compound & symmetry & system & functional & theoretical energy gap [eV] \\
\hline
Ga3Fe4Ge & R3 & - & PBEsol+DMFT & 0.00 \\
GaZn2Zr & P63/mmc & - & PBEsol & 0.00 \\
CoCu2Al4 & C2/m & +3% biaxial strain in the (001) plane, other dimensions held & HSE06 & 0.00 \\
HfMnCu2S4 & I-42m & under biaxial strain of +2% in the (010) plane, other dimensions fixed & HSE06 & 2.71 \\
Al2Ga3YN6 & C222 & - & HSE06 & 3.33 \\
HgZnS2 & P21/m & - & HSEsol & 1.66 \\
CdMgRb2F6 & Fm-3m & +1% (001) biaxial strain & r2SCANh & 6.86 \\
NaZnCdInS4 & P1 & P1 order with 80% unlike pairs & r2SCAN & 1.36 \\